DFT results

We ran perturbation theory (r2SCAN) on BiIrSe3 [Pnma, #62] (temperature: 600, bands: hse06, carriers: electrons, doping: 19) and found that its electronic permittivity, as AMSET was given it is 18.3.
We ran HSEsol on Zr5Pt2Au3In3Sn2 [Imm2, #44] and found that its magnetic moment is 0.00 μB/atom.
We ran r²SCAN on Pm3Zn2 [P4/mmm, #123] and found that its volume is 26.3 Å³/atom.
When ordered TaFe2Ga0.5Al0.5 [P4/mmm, #123] is calculated with r²SCAN, the bulk modulus is 241 GPa.
When BaLaNb2O3N3 [R3, #146] is calculated with HSE, the magnetic moment is 0.00 μB/atom.
We ran r²SCAN on Ge3Te5S [Cc, #9] (temperature: 300) and found that its lattice thermal conductivity along c at 300 K by the Boltzmann equation in r2SCAN is 0.31 W/(m K).
We ran Boltzmann equation in r2SCAN+U on W3O8 [P21, #4] (temperature: 300) (remark: without scattering by spins) and found that its mean lattice thermal conductivity in r2SCAN+U at 300 K is 0.84 W/(m K), its lattice thermal conductivity in its worst direction at 300 K by the Boltzmann equation in r2SCAN+U is 0.80 W/(m K) and its ratio of the best direction's lattice thermal conductivity to the worst's at 300 K by the Boltzmann equation in r2SCAN+U is 1.07.
We ran r2SCAN+rVV10 on Pt2SiS6 [R-3] and found that its density is 5.94 g/cm³, its energy above competing phases is -22 meV/atom and its cohesive energy is 4.52 eV/atom.
When Cs2Zn3Se4 [Ibam] is calculated with G0W0 with spin-orbit coupling, the computed band gap is 3.65 eV.
We ran r2SCAN's bands fitted to HSE06's (with spin-orbit coupling) on Cu2SiTe3 [Cc, #9] (temperature: 900, bands: hse06, carriers: electrons, doping: 19) and found that its band gap of the bands used, in HSE06 with spin-orbit coupling is 0.83 eV.
When MgGeN2 [I-42d, #122] (temperature: 300) is calculated with HSE, the lattice thermal conductivity along c at 300 K by the Boltzmann equation in HSE06 is 72.49 W/(m K).
When CdAlBiTe [R3m, #160] is calculated with r2SCAN+rVV10, the volume is 33.0 Å³/atom.